DFT results

[ωB97M-V//ωB97X-D3(BJ)] gaseous CF3CH2OCF2CHF2, name: 1,1,2,2-tetrafluoroethyl 2,2,2-trifluoroethyl ether: O 2p character of the excess-electron orbital in the fragmented anion = 71 %, F 2p character of the excess-electron orbital in the fragmented anion = 13 %, C 2p character of the excess-electron orbital in the fragmented anion = 10 %, RMS radius of the excess-electron orbital in the fragmented anion = 1.5 angstrom